First-principles data

When the Ni (111)/LaAlO3 (11−20) interface is calculated with r2SCAN+rVV10, the film–substrate separation is 1.56 Å.
When the Pd (111)/PbWO4 (101) interface is calculated with r2SCAN+rVV10, the film–substrate separation is 2.14 Å.
We ran r2SCAN+rVV10 on Ta(110) on LaAlO3(10−14) (rhombohedral perovskite structure) and found that its film–substrate separation is 1.44 Å.
When the Rh (001)/rutile-type TiO2 (110) interface is calculated with r2SCAN+rVV10, the film–substrate separation is 1.72 Å.
When the AgMg (110)/tetragonal zirconia-type ZrO2 (101) interface is calculated with r2SCAN+rVV10, the film–substrate separation is 1.97 Å.
We ran r2SCAN+rVV10 on the Ag (111)/YF3 (001) interface and found that its film–substrate separation is 2.38 Å.
When Au(001) on HfO2(−111) (baddeleyite structure) is calculated with r2SCAN+rVV10, the film–substrate separation is 1.94 Å.
We ran r2SCAN+rVV10 on the Pd (111)/LaGaO3 (120) interface and found that its film–substrate separation is 1.85 Å.
When the Ag (111)/Ta2O5 (110) interface is calculated with r2SCAN+rVV10, the film–substrate separation is 2.27 Å.
When the Cu (111)/Sr-terminated SrZrO3 (101) interface is calculated with r2SCAN+rVV10, the film–substrate separation is 2.42 Å.
We ran r2SCAN+rVV10 on the Ag (111)/AlF3 (11−20) interface and found that its film–substrate separation is 2.70 Å.
We ran r2SCAN+rVV10 on Ru(0001) on MoO3(100) (molybdite structure) and found that its film–substrate separation is 1.94 Å.
We ran r2SCAN+rVV10 on the Tl (0001)/SnO2 (110) interface and found that its film–substrate separation is 1.90 Å.
When the Ir (111)/MgO (001) interface is calculated with r2SCAN+rVV10, the film–substrate separation is 2.62 Å.
We ran r2SCAN+rVV10 on the Na (110)/Sr-terminated SrHfO3 (101) interface and found that its film–substrate separation is 2.72 Å.
We ran r2SCAN+rVV10 on the W (110)/corundum-type Al2O3 (11−20) interface and found that its film–substrate separation is 1.63 Å.
We ran r2SCAN+rVV10 on the In (101)/BaWO4 (001) interface and found that its film–substrate separation is 2.74 Å.
When Ta(110) on NaF(110) (rock salt structure) is calculated with r2SCAN+rVV10, the film–substrate separation is 2.44 Å.
When the Au (111)/polar orthorhombic hafnia-type ZrO2 (100) interface is calculated with r2SCAN+rVV10, the film–substrate separation is 2.30 Å.
We ran r2SCAN+rVV10 on Co(0001) on Ga2O3(0001) (corundum structure) and found that its film–substrate separation is 2.08 Å.
When the Cu (111)/rutile-type TiO2 (100) interface is calculated with r2SCAN+rVV10, the film–substrate separation is 1.90 Å.
We ran r2SCAN+rVV10 on the Cu (111)/TiO2-terminated BaTiO3 (001) interface and found that its film–substrate separation is 2.19 Å.
We ran r2SCAN+rVV10 on Ni(001) on WO3(−101) (monoclinic tungsten trioxide structure) and found that its film–substrate separation is 1.46 Å.
When Hf(0001) on HfO2(110) (polar orthorhombic hafnia structure) is calculated with r2SCAN+rVV10, the film–substrate separation is 1.17 Å.
We ran r2SCAN+rVV10 on Rh(111) on HfO2(001) (baddeleyite structure) and found that its film–substrate separation is 1.84 Å.
We ran r2SCAN+rVV10 on the Bi (0001)/β-gallia-type Ga2O3 (100) interface and found that its film–substrate separation is 3.01 Å.
When the K (110)/YOF (0001) interface is calculated with r2SCAN+rVV10, the film–substrate separation is 2.63 Å.
When the Ir (111)/SrHfO3 (001) interface is calculated with r2SCAN+rVV10, the film–substrate separation is 2.02 Å.
We ran r2SCAN+rVV10 on the Ni (111)/BaO (001) interface and found that its film–substrate separation is 2.48 Å.
We ran r2SCAN+rVV10 on the Mo (110)/InTaO4 (010) interface and found that its film–substrate separation is 1.89 Å.
We ran r2SCAN+rVV10 on the Au (111)/HfSiO4 (101) interface and found that its film–substrate separation is 2.55 Å.
We ran r2SCAN+rVV10 on the Au (111)/Sb2O3 (100) interface and found that its film–substrate separation is 2.42 Å.